Calculations on an isolated pair of neutral Mn and Pb atoms (lowest electronic state found) with scalar-relativistic r2SCAN yield an E_HOMO at R = 0.8 Å of -4.30 eV, an E_HOMO at R = 0.9 Å of -4.01 eV, an E_HOMO at R = 1 Å of -4.54 eV, an E_HOMO at R = 1.1 Å of -4.70 eV, an E_HOMO at R = 1.2 Å of -4.72 eV and an E_HOMO at R = 1.3 Å of -4.30 eV.
Calculations on an isolated neutral Br–Rh atom pair (energetically most favorable electronic state identified) with scalar-relativistic r2SCAN yield an E_HOMO at R = 1.5 Å of -5.46 eV, an E_HOMO at R = 1.6 Å of -5.40 eV, an E_HOMO at R = 1.8 Å of -5.26 eV, an E_HOMO at R = 2 Å of -5.13 eV and an E_HOMO at R = 2.2 Å of -5.40 eV.
Calculations on an isolated neutral Tc–Pt atom pair (energetically most favorable electronic state identified) with scalar-relativistic r2SCAN yield an E_HOMO at R = 1.5 Å of -3.71 eV, an E_HOMO at R = 1.6 Å of -3.74 eV, an E_HOMO at R = 1.8 Å of -4.54 eV, an E_HOMO at R = 2 Å of -4.82 eV and an E_HOMO at R = 2.2 Å of -4.94 eV.
With scalar-relativistic r2SCAN, we obtain for an isolated pair of neutral Zr and Cd atoms (lowest electronic state found) an E_HOMO at R = 0.3 Å of -5.04 eV, an E_HOMO at R = 0.35 Å of -4.19 eV, an E_HOMO at R = 0.4 Å of -4.19 eV, an E_HOMO at R = 0.45 Å of -3.78 eV, an E_HOMO at R = 0.5 Å of -4.13 eV and an E_HOMO at R = 0.6 Å of -4.02 eV.
With scalar-relativistic r2SCAN, we obtain for an isolated neutral Li–N atom pair (energetically most favorable electronic state identified) an E_HOMO at R = 1.2 Å of -4.66 eV, an E_HOMO at R = 1.3 Å of -4.35 eV, an E_HOMO at R = 1.4 Å of -4.09 eV and an E_HOMO at R = 1.5 Å of -3.86 eV.
Calculations on an isolated neutral H–Sr atom pair (energetically most favorable electronic state identified) with scalar-relativistic r2SCAN yield an E_HOMO at R = 0.6 Å of -3.65 eV, an E_HOMO at R = 0.7 Å of -3.60 eV, an E_HOMO at R = 0.8 Å of -3.28 eV, an E_HOMO at R = 0.9 Å of -3.28 eV, an E_HOMO at R = 1 Å of -3.17 eV and an E_HOMO at R = 1.1 Å of -3.03 eV.
With scalar-relativistic r2SCAN, we obtain for an isolated pair of neutral Mn and Zn atoms (lowest electronic state found) an E_HOMO at R = 2 Å of -3.44 eV, an E_HOMO at R = 2.2 Å of -3.16 eV, an E_HOMO at R = 2.4 Å of -3.82 eV, an E_HOMO at R = 2.6 Å of -3.96 eV and an E_HOMO at R = 2.8 Å of -4.08 eV.
Calculations on an isolated neutral P–Cd atom pair (energetically most favorable electronic state identified) with scalar-relativistic r2SCAN yield an E_HOMO at R = 1.2 Å of -5.83 eV, an E_HOMO at R = 1.3 Å of -5.68 eV, an E_HOMO at R = 1.4 Å of -5.55 eV, an E_HOMO at R = 1.5 Å of -5.42 eV, an E_HOMO at R = 1.6 Å of -5.29 eV and an E_HOMO at R = 1.8 Å of -5.02 eV.